Simulation summary

| Formula | Space group | Case | Functional | Result |
|---|---|---|---|---|
| Cd4S2SeTe | P3m1 | - | PBEsol | lowest optical phonon frequency at Γ (imaginary shown as negative) 24.74 1/cm |
| Al3Mo2Cu | P4/mmm | - | HSE06 | mean density of states in a window of roughly ±0.2 eV centred on E_F 0.394 states/eV per atom |
| GeS2Se2W | C2/m | - | rVV10 | lowest optical phonon frequency at Γ (imaginary shown as negative) -86.11 1/cm |
| SSeSn6Te4 | Cm | - | PBEsol | V/N 29 A^3/atom |
| Al3Co4Si | R3 | - | PBEsol | lowest optical phonon frequency at Γ (imaginary shown as negative) 163.0 1/cm |
| C14H8Fe2N6O4S4 | P-1 | at p = 2 GPa | HSE06+D3 | magnetic moment per atom 0.1 μ_B/atom |
| La5Se4Y | I4/m | - | PET-OMat-S (machine-learned potential) | shear modulus (VRH average) 18.10 GPa; Young's modulus (Voigt–Reuss–Hill average) 48.52 GPa; elastic modulus C11 90.57 GPa; elastic modulus C12 30.68 GPa; elastic modulus C13 22.51 GPa; elastic modulus C33 125.0 GPa |
| SiSn | Fm-3m | - | WC | mean density of states in a window of roughly ±0.2 eV centred on E_F 0.535 states/eV per atom; average electron speed at the Fermi level 12.83 10⁵ m/s |